DFT-PBEsol gives the band of the torsion of OH bonded to Hf (one mode per cell) at the reacting site after the step Hf-O-H* + SiMe3(NMe2) → Hf-O-SiMe3* + HNMe2 (earlier: HfCl4 binds at O-H and loses Cl as HCl, then H2O replaces the grafted group's Cl with OH, releasing HCl (three times)) on (101) surface of α-cristobalite SiO2 with 4.9 Q³ silanols/nm² (supercell cross-section 1.6 nm²) (remark: not checked against measurements; another conformer than in r2SCAN+rVV10; a dipole slope is far from the other methods'; the product may have lower forms; less sure, as it couples to atoms that were held) an IR intensity per cell with the field normal to the surface of 7.4 km/mol.